## CaCo2Ga2B (P4/mmm)
DFT (r2SCAN) results
elastic constant C11: 280 GPa
elastic constant C12: 33.4 GPa
elastic constant C13: 58.7 GPa
elastic constant C33: 191 GPa
elastic constant C44: 75.8 GPa
elastic constant C66: 52.6 GPa

## Ag4Sb3Te8 (C2/m, monoclinic)
r2SCAN+rVV10 results
average volume per atom: 28.2 Å³/atom

## Sr2IrPt3Ge4 (P-4m2)
DFT (r2SCAN) results
orbital-resolved DOS at EF for Sr 4d (eV⁻¹ per Sr atom): 0.33
orbital-resolved DOS at EF for Ir 5d (eV⁻¹ per Ir atom): 0.60
orbital-resolved DOS at EF for Pt 5d (eV⁻¹ per Pt atom): 0.28
orbital-resolved DOS at EF for Ge 4s (eV⁻¹ per Ge atom): 0.040
orbital-resolved DOS at EF for Ge 4p (eV⁻¹ per Ge atom): 0.33

## HgKSb (P63/mmc, hexagonal)
r2SCAN+rVV10 results
electron occupation of the 3p subshell per potassium atom: 6.0
centre of gravity of the occupied K 3p states with respect to the Fermi energy: -14.62 eV
electron occupation of the 5d subshell per mercury atom: 9.9
centre of gravity of the occupied Hg 5d states with respect to the Fermi energy: -7.54 eV
electron occupation of the 5s subshell per antimony atom: 1.8
centre of gravity of the occupied Sb 5s states with respect to the Fermi energy: -9.06 eV

## CuGe4Ir (I4/mcm, tetragonal)
DFT (r2SCAN) results
electron occupation of the 4p subshell per germanium atom: 2.6
centre of gravity of the occupied Ge 4p states with respect to the Fermi energy: -4.55 eV

## TiRhSn (P-62m)
DFT (r2SCAN) results
CIE L*: 79
colour parameter a*: 0.00
b*: 3
CIELAB chroma C*: 3

## Ag3BaGe (I4mm, tetragonal)
DFT (r2SCAN) results
ε2 at 3 eV excluding the intraband (Drude) term: 7.6
ε2 at 5 eV excluding the intraband (Drude) term: 4.7

## LaY2Mg3 (P4/mmm)
DFT (r2SCAN) results
formation enthalpy: -0.11 eV atom⁻¹

## K3V5O14 (potassium pentavanadate) (P31m, trigonal)
DFT (r2SCAN) results
EFG Vzz (K): 1.41 ×10²¹ V/m²
(Vxx − Vyy)/Vzz at the K site: 0.84
size of the K NMR quadrupolar coupling CQ: 2.06 MHz
highest K NQR frequency: 1.15 MHz

## Cr2NbO24P6V3 (P1, triclinic)
hybrid DFT (HSE06) results
largest sphere-integrated Cr moment magnitude: 3.26 μ_B
largest sphere-integrated V moment magnitude: 1.52 μ_B

## RhPd6Ag (P4/mmm)
DFT (r2SCAN) results
bulk elastic modulus: 176 GPa

## ludwigite-type BCrNi2O5
r2SCAN+U results
EFG Vzz (Cr): 3.50 ×10²¹ V/m²
(Vxx − Vyy)/Vzz at the Cr site: 0.65
size of the Cr NMR quadrupolar coupling CQ: 12.7 MHz
highest Cr NQR frequency: 6.77 MHz
EFG Vzz (B): 2.68 ×10²¹ V/m²
(Vxx − Vyy)/Vzz at the B site: 0.08

## C24H32N6O2S4 (P-1, triclinic)
r2SCAN+rVV10 results
mean atoms-in-molecules (AIM) basin volume for C: 10.0 Å³
mean atoms-in-molecules (AIM) basin volume for H: 6.2 Å³
mean atoms-in-molecules (AIM) basin volume for O: 17.0 Å³
mean atoms-in-molecules (AIM) basin volume for N: 13.0 Å³
mean atoms-in-molecules (AIM) basin volume for S: 29.2 Å³

## Hf3Zn2Al4 (C2/m)
DFT (r2SCAN) results
elastic constant C11: 256 GPa
elastic constant C12: 68.1 GPa
elastic constant C13: 42.4 GPa
elastic constant C22: 240 GPa
elastic constant C23: 70.0 GPa
elastic constant C33: 250 GPa

## Sr3Pd2Cu4 (C2/m)
DFT (r2SCAN) results
unscreened Drude ħω_p: 4.75 eV
smallest principal Drude plasma energy ħω_p: 3.72 eV
lowest bulk plasmon energy: 7.06 eV
solar absorptivity of the opaque material: 46 %
luminous transmittance T_lum for a 10 nm thin film: 35 %
width of the photon-energy range with hyperbolic dispersion: 0.00 eV

## CsF2HO6S2 (C2/c, monoclinic)
DFT (r2SCAN) results
electron occupation of the 5p subshell per cesium atom: 6.0
DOS-weighted average of E − E_VBM over occupied Cs 5p states: -4.79 eV
electron occupation of the 1s subshell per hydrogen atom: 0.4
DOS-weighted average of E − E_VBM over occupied H 1s states: -8.73 eV
electron occupation of the 3p subshell per sulfur atom: 1.3
DOS-weighted average of E − E_VBM over occupied S 3p states: -5.94 eV